First-principles data

crystal & space group & case & functional & remark & result \\
\hline
monoclinic HfO2 & P21/c & Lu-W pair (Lu_Hf–W_Hf), charge -1, spin 1, about C1 symmetry, nucleus: Hf with 7 O at 2.05 to 2.25 Å, 3.41 Å from the atom with the most spin & r2SCAN on HSE06 geometries & hardly checked against measurements for such a metal; the isotropic part lacks core polarization & ¹⁷⁷Hf Fermi contact hyperfine interaction 8.02 MHz; ¹⁷⁷Hf dipolar HFC A_dip (A∥ = A_iso + 2A_dip) -0.23 MHz \\
amorphous oxide of In and Zn in the atomic ratio 1:5 & - & In atom (bonded to 5 O; 2.87 Å from the defect) at an O vacancy (charge 0; the missing O was bonded to 2 In and 2 Zn; nearest metals In at 1.7 Å, Zn at 1.9 Å, Zn at 2.1 Å, In at 2.9 Å and Zn at 3.2 Å) & r2SCAN meta-GGA & such values missed their lab check, which had only other elements; a learned potential made the glass; it may ionize in a larger cell & ¹¹⁵In quadrupolar coupling constant C_Q 246 MHz; electric-field-gradient (EFG) asymmetry η 0.30 \\
OH-terminated α-cristobalite SiO2(101) bearing 4.9 single Si–OH groups per square nanometer & - & O atom (in C5H5FeO3; bonded to O and C; one of 2 alike) of the adsorbed product of the step O-Fe(C5H5)* + O3 → O-Fe(C5H5O3)* (earlier: FeCp2 binds at O-H and loses Cp as CpH), at a coverage of 0.61/nm² & r2SCAN ΔSCF on r2SCAN+rVV10 geometries & its lab check passed, but had no case like this; the product may have lower forms & initial-state contribution to the O 1s core-level shift relative to the substrate peak 1.60 eV \\
wurtzite GaN & P63mc & In-Mn pair (In_Ga–Mn_Ga), charge +1, spin 3/2, about C1 symmetry, nucleus: Ga with 4 N at 1.92 to 1.95 Å, 3.26 Å from the atom with the most spin & HSE06 hybrid DFT & the isotropic part lacks core polarization & isotropic hf interaction constant a of ⁶⁹Ga 26.1 MHz; ⁶⁹Ga anisotropic hyperfine parameter b (A∥ = a + 2b) 1.96 MHz \\
baddeleyite (O2Zr) & - & Ge-Ti pair (Ge_Zr–Ti_Zr), charge +1, spin 1/2, about C1 symmetry, nucleus: Zr with 7 O at 2.02 to 2.32 Å, 2.23 Å from the atom with the most spin & HSE06 hybrid DFT & a lower, rearranged state exists; the isotropic part lacks core polarization & ⁹¹Zr dipolar hyperfine term T (A∥ = a_iso + 2T) -0.75 MHz \\
reaction 1/2 [CoCl2]2(g) + Si2Cl6(g) → Co(s) + 2 SiCl4(g) & - & - & ωB97M(2) with measured sublimation enthalpies & the same calculation in ωB97M-V missed its lab check & enthalpy of reaction at 298 K -1.86 eV \\
Ru & P63/mmc & ordered alloy with Pd substituting for 1 of 16 Ru atoms, charge-neutral Ru15Pd cell with P-6m2 symmetry, under [0001] uniaxial tensile stress, remaining stresses zero & RPBE & not checked against measurements; earlier instabilities weren't tested; the pure host has one before its peak & theoretical tensile strength, taken at the first true-stress peak 32.0 GPa; engineering strain corresponding to the ideal tensile strength 12.5 %; relative change in theoretical tensile strength σ_th vs. the pure host -19.8 % \\
SiO2/Si(001) stack & - & Si dangling bond (backed by three Si, a model of the Pb1 centre) with added Br (charge 0; at the interface; nearest its centre are Br at 1.1 Å, Si at 1.1 Å and Si at 2.6 Å) in a stack & PBEsol on HSE06 geometries & atoms' shifts narrowly missed their lab check; one small model of the interface & initial-state Si 2p binding energy shift due to the defect, for a single atom 4.2 Å from the defect centre -0.03 eV; initial-state O 1s binding energy shift due to the defect, for a single atom 4.2 Å from the defect centre 0.02 eV; initial-state Si 2p binding energy shift due to the defect, for a single atom 4.4 Å from the defect centre -0.08 eV; initial-state Si 2p binding energy shift due to the defect, for a single atom 4.5 Å from the defect centre 0.04 eV \\